First-principles data

## free-standing (010) slab of polar orthorhombic (Pca21) Hf0.5Zr0.5O2 with 6 cation layers, polar axis c, Hf and Zr in alternate planes, 2×1 cell, bare, doped with 1 Ge for Hf per 53 Å² cell, dopants in the outermost cation layer
PBEsol on r2SCAN+rVV10 geometries results
remark: the same calculation in r2SCAN+rVV10 missed its lab check
Ge segregation energy relative to the film centre, negative when favourable: -0.601 eV per Ge